Calculated properties

amorphous Al2O3 with 7.2 F per nm², etch step HCl(g) → Cl (on 1 Al) + H (on 1 O), with the surface's O-Al and O-Al parted (HCl splitting its H-Cl bond, starting over Al and O), 1.11 nm² cell; rev-vdW-DF2//r2SCAN+rVV10 (remark: not checked against measurements; a surface atom is also pulled from its site; one patch of a glass that a learned potential made; the surface is metastable, as it has a lower form); E(product) − E(separated reactants) -1.11 eV
formation of SiH<sub>3</sub>SiH<sub>2</sub>SiH<sub>2</sub>* and H* from Si<sub>3</sub>H<sub>8</sub>* on the Ni/Si-terminated NiSi(111) slab with PF<sub>3</sub> preadsorbed at a surface density of 2.6 nm⁻², 1.16 nm² cell; optB88-vdW//rev-vdW-DF2 (remark: not checked against measurements; an adsorbed state may be short-lived); ΔE<sub>r</sub> (each adsorbed species calculated separately) -1.21 eV